Computed values

Task: estimate the G0W0@ωB97X-D3(BJ)//ωB97X-D3(BJ) result for gaseous Co(NH2)2 (name: diamidocobalt) (remark: not checked against measurements).
Answer: binding energy of occupied level 7, counted from the highest, with levels of like energy grouped 10.6 eV, binding energy of occupied level 8, counted from the highest, with levels of like energy grouped 11.4 eV, binding energy of occupied level 9, counted from the highest, with levels of like energy grouped 11.9 eV, binding energy of occupied level 10, counted from the highest, with levels of like energy grouped 12.1 eV, binding energy of occupied level 11, counted from the highest, with levels of like energy grouped 12.8 eV and binding energy of occupied level 12, counted from the highest, with levels of like energy grouped 13.0 eV

Q: What does r2SCAN on HSE06 geometries give for the P_Si–Al_Si center in zircon-type HfSiO4 (charge +1, spin 1/2, about Cs symmetry, nucleus: Al with 4 O at 1.70 to 1.81 Å, part of the defect, 1.81 Å from the atom with the most spin) (remark: the sign means little, as η is near 1)?
A: The aluminum-27 nuclear quadrupole coupling eQV_zz/h is 11.7 MHz.

Q: What does HSE06 give for the H_i–Zn_Al center in alpha-Al2O3 (charge +2, spin 1, about C1 symmetry, nucleus: Zn with 3 O at 1.86 to 1.89 Å, part of the defect, 3.12 Å from the atom with the most spin) (remark: the isotropic part lacks core polarization)?
A: The principal component of A(⁶⁷Zn) with the smallest absolute value is 0.07 MHz, the ⁶⁷Zn principal hyperfine coupling constant (intermediate in magnitude) is -0.18 MHz and the ⁶⁷Zn principal hyperfine coupling constant (largest in magnitude) is -0.25 MHz.

Task: estimate the rev-vdW-DF2 result for the band of the Hf-N stretch of NH2 bonded to Hf (mixed with the rock of NH2 bonded to Hf; one mode per cell) at the reacting site after the step O-HfI3* + NH3 → O-HfI2(NH2)* + HI (earlier: HfI4 binds at O-H and loses I as HI) on α-cristobalite SiO2(101) surface with 4.9 single silanol groups per nm² (simulation cell of 1.6 nm²) (remark: not checked against measurements; the product may have lower forms).
Answer: I_IR per cell (E ⊥ surface) 0.1 km/mol

Task: estimate the rev-vdW-DF2 result for Si2Cl6 adsorbed on the Si-terminated CoSi2(111) surface pre-covered by 5.4 Co nm⁻² (A = 1.12 nm²) (remark: this method missed its lab check on clean surfaces).
Answer: binding energy to the surface (negative if bound) -1.16 eV

Task: estimate the r2SCAN ΔSCF on r2SCAN+rVV10 geometries result for an F atom (in C4F5; bonded to C; F-C 1.36 Å) of reacted hexafluorobutadiene (split into C4F5 (on O) and F (on Hf)) on aminated monoclinic HfO2(001), with 3.8 bridging NH2 and 3.8 bridging OH per nm² (coverage 0.95 per nm²) (remark: its lab check passed, but had no case like this; the surface is metastable, as it has a lower form; other products may be lower; less sure, as electrons probably drifted into a level that the hole pulls down).
Answer: F 1s binding energy (referenced to the vacuum level of the adsorbate-free surface, calibrated to one measured line) 691.66 eV

Task: estimate the HSE06-D3(BJ)//r2SCAN+rVV10 result for the etch step (*Si)GeHCl2 + H(g) → *Si• + GeH2Cl2(g) (H• breaking the last Ge-Si back bond, from the Ge side) on H-terminated Si(111) (one H per surface Si atom) (in-plane cell area of 1.15 nm²) (remark: its k-points omit Γ, so the gap may be too wide).
Answer: calculated E_g of the thin slab before reaction, surface states included 1.85 eV, highest occupied level of the slab relative to the vacuum level before reaction -5.78 eV, E_LUMO − E_vac of the slab before reaction -3.93 eV, calculated electronic band gap of the thin slab model at the end of the step, including surface states, with any evolved gas removed 1.51 eV, E_HOMO − E_vac of the slab (after the step, any gaseous product desorbed) -5.30 eV and position of the slab's lowest empty electronic level after the step and loss of any gaseous product (vacuum level set to zero) -3.78 eV

Task: estimate the r2SCAN result for a freestanding 0.42 nm (110) film of OsAl (#221) (number of atomic layers N = 2) (remark: not checked against measurements).
Answer: energy per atom relative to the bulk crystal at 0 K 1.078 eV per atom and surface excess energy based on nominal area at 0 K 2.72 J/m2

Task: estimate the r2SCAN result for S substituting for Si at the coincidence interface of tetragonal MoSi2(110) with Ti-terminated TiN(111) (0.71 nm² of interface per solute atom, surface cell ratio 4:9, relative rotation 0.1°, residual TiN strain 0.9% / 0.6%) (remark: not checked against measurements; an idealized interface, with no sites tried inside the TiN; the conductor would break within itself first).
Answer: E_seg^surf for solute left on TiN after separation (reference: substitutional site in bulk MoSi2, negative if bound) -4.25 eV

Task: estimate the r2SCAN on HSE06 geometries result for Tc on Ga's site in wurtzite GaN (P63mc) (charge +2, spin 1, about C3v symmetry, nucleus: N with 1 Tc at 1.92 Å and 3 Ga at 2.03 Å, 1.92 Å from the atom with the most spin).
Answer: e²Qq/h (¹⁴N) 0.64 MHz and Voronoi spin population of the atom 0.103 electrons

Q: What does HSE06//r2SCAN+rVV10 give for the removal of one surface atom as InF3(g) on initially bare amorphous InGaZnO4, after adsorbing 3.4 HF per nm² (1.16 nm² cell) (remark: not checked against measurements; a rebuilt layer, which a real surface needn't reach; an upper bound; one patch of a glass that a learned potential made)?
A: The removal energy of the most easily removed site found, with surface species providing any ligands is 5.38 eV.

Task: estimate the HSE06 on r2SCAN+rVV10 geometries result for the nonpolar orthorhombic Pbcn polymorph of HfO2 in which Al occupies 3.12% of the metal positions and H occupies 1.56% of the anion positions (fully relaxed Hf31AlO63H supercell, one special quasi-random structure) (remark: not checked against measurements).
Answer: calculated E_gap (counting any defect levels) 6.2 eV